Simulation summary

Task: estimate the vdW-DF-cx result for tetragonal Al4 Cu1 Ru1 (P4/mmm) (remark: doubtful: the k-mesh, or the interpolation on it, may be too coarse).
Answer: average DOS within approximately ±0.2 eV of the Fermi level 0.343 states/eV per atom